{"compound": "hexagonal BiInMnZr6", "space_group": "P-6", "method": "WC", "remark": "doubtful: it includes the strain energy of another functional's geometry", "formation energy referenced to the P-62m phases of Zr6MnIn2 and Zr6MnBi2 [meV/atom]": 2.966}